Simulation summary

When ordered Ta0.5Nb0.5PtS0.5Se3.5 (#6) is calculated with MS2, the density of states N(E) averaged over approximately EF ± 0.4 eV is 0.369 states/eV per atom.

When neutral Vac_{Co} in NiCo3Si8 (#221) (24-atom cell) is calculated with r²SCAN, the density of states N(E) averaged over approximately EF ± 0.4 eV is 0.248 states/eV per atom.

We ran r²SCAN on Pb_{Sb} (4-fold site) in AlAuNi2Sb2 (#160) (1 in 8) and found that its density of states N(E) averaged over approximately EF ± 0.4 eV is 0.388 states/eV per atom.

We ran GGA-PBE on NiCoGe2 (#31) and found that its density of states N(E) averaged over approximately EF ± 0.4 eV is 0.442 states/eV per atom.

We ran GGA-PBEsol on Ge_{Si} in TiSi (#65) (6.25% Ge) and found that its density of states N(E) averaged over approximately EF ± 0.4 eV is 0.599 states/eV per atom.

When neutral S_{Se} in ordered TiS1.5Se0.5 (#156) (24-atom cell) is calculated with PBE+D3(BJ) (remark: doubtful: the average over energy may be far from the value at the Fermi level itself, and can even change the other way), the density of states N(E) averaged over approximately EF ± 0.4 eV is 0.385 states/eV per atom.

We ran r2SCAN+rVV10 on Bi_{Se} in PdSe2 (#61) (1 in 16) and found that its density of states N(E) averaged over approximately EF ± 0.4 eV is 0.519 states/eV per atom.

We ran revPBE on neutral Vac_{Ti} (site 1 of 2) in ordered Zr0.25Ti0.75Si2 (#8) (24-atom cell) and found that its density of states N(E) averaged over approximately EF ± 0.4 eV is 0.307 states/eV per atom.

We ran GGA-PBEsol on vanadium substituting for Nb in NbTaC (#156) (1 in 9) and found that its density of states N(E) averaged over approximately EF ± 0.4 eV is 0.399 states/eV per atom.

We ran LDA (VWN) on CrTiC2 (#166) and found that its density of states N(E) averaged over approximately EF ± 0.4 eV is 0.559 states/eV per atom.

When GaSbTe3 (R3m) is calculated with PBE+D3(BJ), the density of states N(E) averaged over approximately EF ± 0.4 eV is 0.370 states/eV per atom.

We ran LAK on neutral Al_{Rh} in Al3Rh (#221) (32-atom cell) and found that its density of states N(E) averaged over approximately EF ± 0.4 eV is 0.290 states/eV per atom.